Simulation summary

Task: estimate the LC-ωPBE-D3(BJ)/SMD//B3LYP-D4 result for HF-mediated Si–O bond scission in the SiO2 model cluster Si(OH)3-OSi(OH)3 in water (6 further explicit waters, etchant at 1 mol/L, associative path) (remark: this method missed its lab check; the change with temperature is unreliable).
Answer: decadic logarithm of the Eyring–Polanyi rate per bond in s⁻¹ at 80 °C with etchant at 1 mol dm⁻³ 3.3

Q: What does a mean-field microkinetic model on RPBE//rev-vdW-DF2 (worse than guessing on published processes) give for AB-type thermal ALD of Rh on the Rh(100) surface (A = Rh(hfac)(CO)2, B = CH3OH) (doses: 10 Pa for 2 s then 100 Pa for 10 s, with 5 s purges, hfac: hexafluoroacetylacetonate) (remark: this model missed its lab check; the model has no sink for the precursor's carbon, so any that stays limits growth; no growth of Rh; that may be false, as this functional puts deposition too far uphill)?
A: The net Rh atom uptake per ALD cycle at 100 °C is 0.00 atoms/nm², the net Rh atom uptake per ALD cycle at 200 °C is 0.00 atoms/nm² and the net Rh atom uptake per ALD cycle at 300 °C is 0.00 atoms/nm².